RbKOsO2F4 [Cm]
functional: rSCAN
remark: doubtful: it includes the strain energy of another functional's geometry
energy of mixing from K2OsO2F4 and Rb2OsO2F4 in the C2/m structure: 4.183 meV/atom